Calculated properties

1. Cu2GaAlO4 (C2/c, #15), point defect N_O: r2SCAN, against HSE06's band edges acceptor charge transition level referenced to the VBM 0.60 eV, depth ΔE of the deepest defect level from the closer of Ec and Ev 0.60 eV, acceptor PL peak energy 2.23 eV, classical capture barrier 8.10 eV
2. Co36IrB35 (P1): r2SCAN cell volume per atom 8 Å³ per atom
3. BiCuS(001) (P1, #1): the study of adsorption in HSE06 (starting from r2SCAN's structures) HSE06 adsorption energy of HCOO -0.67 eV
4. MnAu3Sn4 (P63mc): r2SCAN (remark: the magnetic order is undecided) net magnetization 0.0 μ_B/atom
5. Zn2Be8Se7S3 (P1, #1): r2SCAN+rVV10 minimum eigenvalue of the hole effective-mass tensor 0.77 m0, maximum eigenvalue of the hole effective-mass tensor 1.48 m0, magnitude of the exchange splitting of the valence band edge 0.00 eV, VB1–VB2 splitting at the VBM 0.02 eV
6. Zn2Ta2NF11 (P4/mmm, #123): HSE06 cell volume per atom 16 Å³ per atom
7. ZnFe7O12 (P-1, #2): r2SCAN+U shear modulus G 82 GPa, E 218 GPa
8. MgInF5 (C2/c, #15): r2SCAN formation enthalpy -3.2 eV per atom
9. Ta3MoGa2C3 (R3m, #160): r2SCAN+rVV10, with faces that a learned potential relaxed and DFT didn't 5 nm particle formation energy from slabs optimized with a machine learning potential rather than DFT -0.284 eV per atom
10. MnCo2Ir6 (Cmcm, #63): r2SCAN volumetric mass density 18.26 g cm⁻³, E_compound − E_competing phases 95 meV per atom, crystal binding energy relative to isolated atoms 6.19 eV per atom, electronic DOS g(EF) 0.92 per eV per atom
11. cubic PrAlO3: r2SCAN (remark: 4f moments left out) net magnetization 0.0 μ_B/atom
12. Si6C6H7 (Cm, #8): HSE06 calculated energy gap 3.2 eV
13. MgAl2SiC3 (P21/c): HSEsol calculated smallest direct band-gap energy Eg,dir 1.93 eV, volumetric mass density 2.97 g cm⁻³, E_compound − E_competing phases 77 meV per atom
14. Na2MgGeO4 (I-4, #82): HSE06 cell volume per atom 13 Å³ per atom
15. Ag2S3 (Fdd2, #43), point defect Cl_S: a hydrogen-like model (on r2SCAN+rVV10's band mass) (remark: a hydrogen-like estimate) depth ΔE of the deepest defect level from the closer of Ec and Ev 0.07 eV, acceptor charge transition level referenced to the VBM 0.07 eV
16. TaMoFeCoSi2 (Pmn2_1, #31): r2SCAN+rVV10 formation enthalpy -0.5 eV per atom
17. Ru2AlSi (Fm-3m, #225): r2SCAN formation enthalpy -0.8 eV per atom
18. Bi3B4Br5(01-12) (R3, #146): r2SCAN+rVV10 surface energy γ 0.2 J/m²
19. KBC7 (P6/mmm): r2SCAN, with faces that a learned potential relaxed and DFT didn't 5 nm particle formation energy from slabs optimized with a machine learning potential rather than DFT 0.073 eV per atom
20. CaNd2Al2O7 (I4/mmm, #139): HSE06 cell volume per atom 11 Å³ per atom
21. HoNi6Pt24Pb (Pm-3m, #221): r2SCAN (remark: 4f moments left out) largest atom-resolved magnetic moment 1.27 Bohr magnetons, saturation magnetization 0.08 T, abs(P(EF)) 1 %, energy change from FM to the most stable non-FM ordering -13.7 meV per magnetic atom
22. LaCuSb2 (P4/nmm): r2SCAN net magnetization 0.0 μ_B/atom
23. NaBiSe2 (Fd-3m, #227): r2SCAN+rVV10 cell volume per atom 26 Å³ per atom
24. Ho2ScHfRe6Os2 (P3m1): r2SCAN formation enthalpy -0.4 eV per atom
25. Ba3Nb4O12 (Im-3m, #229): r2SCAN cell volume per atom 14 Å³ per atom
26. Ta3Fe5Be2 (P4/mbm, #127): r2SCAN shear modulus G 93 GPa, E 235 GPa
27. MgAlBO4 (P1, #1): r2SCAN formation enthalpy -3.0 eV per atom
28. Pd9Au2Hg2InSb2(010) (Cmmm, #65): r2SCAN surface energy γ 0.6 J/m²
29. Li4Rh4Pd4Pt4Ge3Si3 (C2/m, #12): r2SCAN+rVV10 volumetric mass density 10.90 g cm⁻³, E_compound − E_competing phases 45 meV per atom, crystal binding energy relative to isolated atoms 5.15 eV per atom, electronic DOS g(EF) 0.26 per eV per atom
30. NbCoP (Pnma, #62): r2SCAN net magnetization 0.3 μ_B/atom
31. Fe3Co2B3 (I-42m, #121), Cu as a dilute alloying solute: r2SCAN E_sol(Cu) 0.47 eV, solution energy of Cu at the solubility limit 0.47 eV, ΔV_rel(Cu) -0.3 Å³, ΔH_sol(saturation) − ΔH_sol(elemental reference) 0.00 eV
32. BiGeSe2I (C2/m, #12): HSE06 calculated energy gap 0.9 eV